First-principles data

[r2SCAN on HSE06 geometries] rutile SnO2, nitrogen-zinc pair (N_O–Zn_Sn), charge 0, spin 1/2, about C1 symmetry, nucleus: Sn with 6 O at 2.00 to 2.09 Å, 4.67 Å from the atom with the most spin (remark: the isotropic part lacks core polarization): Fermi contact term of the ¹¹⁹Sn hyperfine interaction = 20.5 MHz, A_dip(¹¹⁹Sn) (A∥ = A_iso + 2A_dip) = -0.35 MHz
[DD-PBE0 on HSE06 geometries] monoclinic HfO2 (P21/c), calcium-tin pair (Ca_Hf–Sn_Hf), charge -1, spin 1/2, about C1 symmetry, nucleus: Sn with 6 O at 2.00 to 2.13 Å, part of the defect, 2.0 Å from the atom with the most spin (remark: this charge is never the stable one; the isotropic part lacks core polarization): Fermi contact term of the ¹¹⁹Sn hyperfine interaction = 131 MHz, A_dip(¹¹⁹Sn) (A∥ = A_iso + 2A_dip) = 5.85 MHz